[r²SCAN] Pt2Co3Cu (P2/m, No. 10): magnetic moment per atom = 1.13 Bohr magnetons per atom
[HSE] MoN2F4 (P-1, No. 2), -0.8% uniaxial deformation along [100]: magnetic moment per atom = 0.29 Bohr magnetons per atom
[rVV10] VTiI6 (P-31m, No. 162), fixed ZrVI6 cell: magnetic moment per atom = 0.37 Bohr magnetons per atom
[HSE] CrRu2Pb (R-3m), on the lattice of CrRu2Sn: magnetic moment per atom = 0.00 Bohr magnetons per atom